First-principles data

## gaseous HNCO, name: isocyanic acid
binary-encounter-Bethe (BEB) theory on G0W0 levels//ωB97X-D3(BJ) results
remark: not checked against measurements
σ_ion (total, electron impact, 100 eV): 5.01 Å²
σ_ion (total, electron impact, 200 eV): 4.27 Å²
σ_ion (total, electron impact, 500 eV): 2.64 Å²
σ_ion (total, electron impact, 1000 eV): 1.64 Å²

## an O vacancy near the interface of SiO2 on the polar faces of GaN, 1.2 Å into the amorphous SiO2 from interface 1, the Ga face, (0001), of GaN against SiO2, total charge 0, reaction: the O vacancy + H2 → 2 H on its cations
hybrid DFT (HSE06) results
remark: one path at one site in one model; not checked against measurements
initial-state energy on the reaction path, measured from the bare neutral site and isolated H2: -0.07 eV
ETS relative to neutral site + H2(g): 1.51 eV
energy of the final state with respect to the neutral site plus free H2: -1.02 eV

## gaseous RuO(SiHCl2)F3
ωB97X-D3(BJ) results
remark: a species has a lower, rearranged form
electric dipole moment: 3.64 D

## amorphous ternary oxide containing indium and gallium in a mole ratio of 1 to 2, H atom (neighbours Ga at 1.58 Å (which has 3 O); nearest O at 2.69 and 2.90 Å) at an O vacancy holding one H (charge 0; as H on metal; the missing O was bonded to 1 In and 2 Ga; nearest metals Ga at 1.7 Å, In at 2.1 Å, Ga at 2.4 Å, In at 3.0 Å and Ga at 3.6 Å)
LAK on r²SCAN geometries results
remark: a learned potential made the glass; it may ionize in a larger cell; this form is never the stable one in HSE06
s-like net spin within the atom's PAW radius: 0.018 electrons

## bare Si(100), with buckled dimers (p(2×2)), reaction AlCl3 → AlCl2* + Cl* (dissociative adsorption), 1.18 nm² cell
r²SCAN+rVV10 results
final-state Al–Si bond length (new bond): 2.53 Å
final-state Cl–Si bond length (new bond): 2.08 Å

## vacuum-separated ZrO2 (011) slab containing 8 cation planes and constructed from the non-centrosymmetric orthorhombic structure (space group Pca2_1), polar c axis, Cl⁻ adsorption on the positive face and H⁺ adsorption on the negative face, 1 of each per 38 Å² surface cell
HSE06 on r²SCAN+rVV10 geometries results
remark: not checked against measurements; the bare film is only metastable
E(products) − E(reactants) per pair of charges put on the faces when the bare slab takes up HCl: -2.854 eV

## cubic ruthenium monosilicide (space group Pm-3m), interstitial Fe diffusion
DFT (r2SCAN) results
QB(Fe, TS) from Bader charge analysis: -0.67 e
μ(Fe) at the transition state: 0.97 μ_B
relaxation volume at the saddle point: 20.7 Å^3
d_min(Fe-Si) at the TS: 1.99 Å
d_min(Fe-Ru) at the TS: 2.13 Å

## rutile germanium(IV) oxide (space group P42/mnm), V_Ge center, μ_tot(q = -3) = 1 μB, μ_tot(q = -4) = 0 μB
HISS + one-dimensional multiphonon theory with HSE06 coupling results
remark: from an extrapolated curve; other routes probably dominate; such values missed their lab check badly, and real capture can be far faster
σp (direct multiphonon, 300 K, q = -4): 2.1e-15 cm²

## perovskite-structured GdScO3, (111) film, 0% epitaxial strain, P21/c structure
r²SCAN+rVV10 results
remark: not checked against measurements; functionals give different space groups; 4f levels left out
oxygen character of the valence-band-edge states: 0.95
Sc contribution to the conduction band minimum: 0.78
Gd contribution to the conduction band minimum: 0.13
O contribution to the conduction band minimum: 0.08

## O vacancy plus added NH near the interface between amorphous HfO2 and the amorphous In2O3 beneath it, 1.0 Å deep in a-HfO2, measured from interface 1
HISS results
remark: one site in one model; the passivant doesn't stay bonded at the defect; the defect moves or rebonds away from this site; a nearby site is lower; a lower state of another sort isn't counted; includes a wider rearrangement of the stack; its depth differs with its charge; the same calculation in HSE06 missed its lab check
trap energy ET − EV for the +6/+5 transition, with respect to the a-In2O3 valence band: 1.54 eV
trap energy ET − EV for the +5/0 transition, with respect to the a-In2O3 valence band: 2.18 eV

## amorphous In-Ga-Zn oxide (In:Ga:Zn = 4:1:1), In atom (bonded to 6 O; 3.54 Å from the defect) at interstitial H (charge -1; as a hydroxyl; nearest metals Zn at 2.5 Å, In at 2.5 Å, In at 2.7 Å, In at 2.8 Å and In at 3.0 Å)
DFT (r2SCAN) results
remark: not checked against measurements; a learned potential made the glass; metals trap two of the electrons, and in HSE06 such forms are almost never as stable as charge +1; includes a lasting rearrangement of the glass; without the cell's charged background, about 0.2 eV higher per unit of positive charge; with the core hole its sign may differ
initial-state chemical shift of the In 1s binding energy from its mean in the defect-free film: -0.25 eV
defect-induced initial-state shift in the In 1s binding energy of the same atom: 0.07 eV

## isolated Pd adatom on Zn(0001) at an A step (square microfacet)
r²SCAN+rVV10 results
remark: this method missed its lab check on metal adatoms; the adatom is metastable, as it's lower once it enters or rearranges the surface
step-foot adsorption energy, E_ads = E(slab+atom) − E(slab) − E(atom): -4.595 eV

## an extra Ni atom in amorphous La2Si2O7, charge +2, mean over cells' lowest sites
DFT (r2SCAN) results
remark: this method missed its lab check; a learned potential made the glass
nearest-neighbour distance from Ni: 1.88 Å

## 2H-aluminium nitride, Zr_Al–Hf_Al, charge -1, spin 1/2, about Cs symmetry, nucleus: Al with 4 N at 1.87 to 1.89 Å, 2.82 Å from the atom with the most spin, mean of 2 alike
r²SCAN on HSE06 geometries results
remark: the isotropic part lacks core polarization
²⁷Al Fermi contact coupling A_iso: 0.60 MHz
²⁷Al anisotropic hyperfine constant b (A∥ = a + 2b): 2.40 MHz

## bixbyite diindium trioxide (space group Ia-3), Zn_In–F_O, charge +1, spin 1/2, on the In site with 6 O at a mean 2.19 Å, about C1 symmetry, nucleus: In with 6 O at 2.12 to 2.38 Å, 2.38 Å from the atom with the most spin
r²SCAN on HSE06 geometries results
remark: the isotropic part lacks core polarization
Fermi contact hyperfine parameter a of ¹¹⁵In: -129 MHz
anisotropic ¹¹⁵In hyperfine interaction constant b (A∥ = a + 2b): 1.40 MHz

## amorphous ternary oxide containing indium and gallium in a mole ratio of 1 to 1, In atom (with a share of the trapped electrons; neighbours O at 2.18, 2.19, 2.22, 2.31 and 2.49 Å; nearest metal Ga at 2.79 Å; 4.82 Å from the defect) at an O vacancy holding one H (charge -1; as H on metal; the missing O was bonded to 1 In and 2 Ga; nearest metals Ga at 1.7 Å, In at 2.0 Å, Ga at 3.0 Å, Ga at 3.5 Å and Ga at 3.5 Å)
HSE06 ΔSCF on r²SCAN geometries results
remark: not checked against measurements; a learned potential made the glass; it may ionize in a larger cell; metals trap two of the electrons, and in HSE06 such forms are almost never as stable as charge +1; includes a lasting rearrangement of the glass; without the cell's charged background, about 0.2 eV higher per unit of positive charge
In 3d core-level binding energy shift relative to the In average in the defect-free film: -0.65 eV

## hydroxylated monoclinic HfO2(-111) with 2.3 terminal OH, 2.3 bridging OH and 2.3 H2O per nm², reaction O-H* + ZrCp(NMe2)3 → O-Zr(C5H5)(NMe2)2* + HNMe2 (first ligand exchange), 1.31 nm² slab cell
ωB97M-V//r²SCAN+rVV10 results
remark: r2SCAN+rVV10 missed its lab check on barriers
surface reaction barrier from the adsorbed reactant, E_act: 0.17 eV
ΔE‡ measured from the infinitely separated reactants: -0.99 eV
activation energy of the reverse reaction starting from the adsorbed products: 0.45 eV

## cubic ordered In0.25Al0.75As (space group P-43m), P_Al center, alloy with an ordered atomic arrangement
G₀W₀@r²SCAN + r²SCAN relaxation energies results
remark: a charge may not be stable; not converged with the cell's size; not checked against measurements
trap level Et − Ev (2−/−): 2.27 eV

## cubic zinc monoselenide, Sn_Zn center, μ_tot(q = +2) = 0 μB, μ_tot(q = +1) = 1 μB
hybrid DFT (HSE06) results
remark: from an extrapolated curve; such barriers missed their lab check, and real ones can be far lower
classical thermal barrier for electron capture from the 1D configuration-coordinate model, starting charge state +2: 0.26 eV

## cubic molybdenum (space group Im-3m), Ta_Mo-H_i pair, cell with 108 lattice sites, defect–defect distance 1.90 Å, 2 bridging host atoms, H 3-fold coordinated to Mo
DFT (r2SCAN) results
excess relaxation volume of the pair over the two separated defects combined: 0.0 Å^3
largest displacement among the host lattice atoms: 0.09 Å
Bader charge on Ta: 0.68 e
minimum Ta-Mo distance: 2.73 Å
displacement of Ta from the ideal lattice site: 0.05 Å
Bader charge on H: -0.56 e

## N_O + H near the interface of amorphous Al2O3 on amorphous InGaZn4O7, 0.3 Å deep in a-Al2O3, measured from interface 1
TASK results
remark: one site in one model; one charge is only metastable; the glass itself may hold the carrier; includes a wider rearrangement of the stack; an unsure charge correction; the same calculation in HSE06 missed its lab check
trap energy ET − EV for the +6/+5 transition, with respect to the a-InGaZn4O7 valence band: -0.22 eV
trap energy ET − EV for the +6/+3 transition, with respect to the a-InGaZn4O7 valence band: -0.39 eV
trap energy ET − EV for the +5/+4 transition, with respect to the a-InGaZn4O7 valence band: -0.61 eV
trap energy ET − EV for the +4/+3 transition, with respect to the a-InGaZn4O7 valence band: -0.35 eV

## the aqueous cleavage of the Ge-O bond of Ge(OH)3-OSiH3 (a cluster model of SiGe's oxide) by F⁻, 4 further explicit waters, etchant at 1 mol/L, associative path
LC-ωPBE-D3(BJ)/SMD//B3LYP-D4 results
remark: this method missed its lab check; the change with temperature is unreliable
common logarithm of the transition-state theory (TST) rate per bond per second in 1 molar etchant at 80 °C: 1.9

## cubic aluminium (space group Fm-3m), interstitial sulfur atom at the 1/2⟨110⟩ edge dislocation, b = 1/2⟨110⟩, line direction ⟨112⟩, slip plane (111), defect spacing of 9.8 Å along the line
DFT-PBEsol results
distance between S and its closest neighboring atom in the bulk: 2.23 Å
net charge on the sulfur atom from Löwdin population analysis, in the bulk: -0.01 e

## pre-reaction complex of the gas-phase silylation RhCl3 + Si2Cl6 → Rh(SiCl3)Cl2 + SiCl4, multiplicity = 1
ωB97X-D3(BJ) results
d(Si–Cl) for the bond formed by the reaction: 3.17 Å
Mayer bond order of the Si–Cl bond formed in the reaction: 0.10

## zinc-blende ZnS(110) with 1 ML H2S relative to surface Zn, 1/3 ML of it dissociated into SH and H, reaction S-H* + SiH3(NiPr2) → S-SiH3* + HNiPr2 (first ligand exchange), 1.22 nm² slab cell
r²SCAN+rVV10 results
remark: this method missed its lab check on barriers; a barrierless path may exist; a lower path may exist; the path ends above the lowest product, and the step's own rise may be far lower; the reference surface relaxed to a lower form
energetic span of the reaction path, desorption included (largest rise from any state to a later one): 1.19 eV

## reaction NiH(tmeda)Cl* → Ni(tmeda)Cl* + H* on Al-terminated NiAl(100), tmeda: tetramethylethylenediamine
RPBE//rev-vdW-DF2 results
activation energy (Ea) relative to the adsorbed reactant state: 0.49 eV

## adsorbate-free Ru(0001), band of the bend of CH bonded to two C and Ru (mixed with the C-C stretch of CH bonded to two C and Ru; the 2nd highest in wavenumber of 7 such; 2 modes per cell) at the reacting site after the step RuCp2 → Ru(C5H5)* + C5H5*, lateral cell size 1.0 nm²
DFT-PBEsol results
remark: not checked against measurements; the product may have lower forms
infrared intensity per cell for polarization perpendicular to the surface: 0.0 km/mol

## cubic ordered AlSb0.75As0.25 (space group P-43m), I_Sb center, alloy with an ordered atomic arrangement
r²SCAN+rVV10 results
number of unpaired electrons in the +2 charge state: 0.0
number of unpaired electrons in the +1 charge state: 1
number of unpaired electrons in the 0 charge state: 0.0
local magnetic moment on the I atom in charge state +1, within its PAW sphere: 0.00 μ_B

## Si–N bond cleavage by F⁻ in the silicon nitride cluster model SiF3-NHSi(NH2)3 in aqueous solution, 3 added explicit waters, c(etchant) = 1 mol/L, along the associative path
PBE0-D3(BJ)/SMD//B3LYP-D4 results
remark: this method missed its lab check; ωB97M-V's Si-N barriers are far below those from measured etch rates
maximum Gibbs energy rise from the reactants or any minimum to a later transition state at 25 °C: 41.0 kJ/mol
common logarithm of the transition-state theory (TST) rate per bond per second in 1 molar etchant at 25 °C: 5.6

## cubic AlSc (space group Pm-3m), Ni diffusion by exchange with a vacancy, Sc-substitutional, in a pair with V_Sc, rich limits at Δμi = 0 or zero vacancy formation energy, whichever is reached first, without other compounds
PBEsol on r²SCAN geometries results
remark: the same calculation in r2SCAN missed its lab check; the whole cell distorts, so it may depend on the cell's size; may not be converged with the cell's size; an upper bound; diffusion in real samples may be far faster
activation energy of diffusion with equilibrium vacancies, Sc-rich: 3.00 eV
activation energy of diffusion with equilibrium vacancies, Al-rich: 2.06 eV

## β-phase Si3N4 (0001) surface with areal densities of 6.0 NH2/nm² and 6.0 NH/nm², band of the rock of NH2 bonded to Hf (one mode per cell) at the reacting site after the step N-HfCl(NH2)2* + NH3 → N-Hf(NH2)3* + HCl (earlier: HfCl4 binds at N-H and loses Cl as HCl, then NH3 replaces the grafted group's Cl with NH2, releasing HCl (twice)), lateral cell size 1.5 nm²
rev-vdW-DF2 results
remark: such values missed their lab check in r2SCAN+rVV10; the product may have lower forms; less sure, as it couples to atoms that were held
harmonic vibrational frequency: 620 cm-1

## reaction Ti(N(CH3)2)2Cl2(g) + 2 SiH3N(CH3)2(g) → TiSi2(s) + 4 CH3NCH2(g) + 4 H2(g) + 2 HCl(g)
CCSD(T) with measured sublimation enthalpies and rev-vdW-DF2's formation energy of the solid results
ΔH_rxn(298 K): 6.11 eV